Computed values

Compound	Symmetry	Functional	Remark	Result
NbSbO₅	P-1	HSE06	-	calculated least direct gap 4.37 eV; calculated band gap with spin-orbit coupling 4.23 eV; density 5.90 g/cm³; energy above competing phases -20 meV/atom
CdSe2O5	C2/c	HSE06	-	calculated least direct gap 4.71 eV; calculated band gap with spin-orbit coupling 4.63 eV
HgGaAlSiAs₄	Pc	HSE06	-	calculated least direct gap 1.44 eV; calculated band gap with spin-orbit coupling 1.34 eV; density 5.54 g/cm³; energy above competing phases 19 meV/atom
NaMgScTeSe₂	Imm2	HSE06	-	calculated least direct gap 1.49 eV
half-Heusler HfRhSb	-	optB86b-vdW	-	calculated least direct gap 1.54 eV
Cs₄HgGa₁₂Sb₆P₄	R3	HSE06	-	calculated least direct gap 0.33 eV
AcBr2F	R3m	HSE06	-	calculated least direct gap 5.60 eV
GaVO4	P2/c	r2SCANh	-	calculated least direct gap 2.62 eV; density 5.37 g/cm³; energy above competing phases 48 meV/atom
NdN	P63mc	LDA	4f levels left out	calculated least direct gap 1.50 eV; calculated band gap with spin-orbit coupling 1.36 eV
BaSrB12O8N8	C2	HSE06	-	calculated least direct gap 6.07 eV; density 2.90 g/cm³; energy above competing phases 20 meV/atom
Li₅Sr₂Mg₂O₂F₉	Cmcm	r2SCAN	-	calculated least direct gap 2.77 eV
Sb₂B₃N₃	P321	HSE06	-	calculated least direct gap 1.26 eV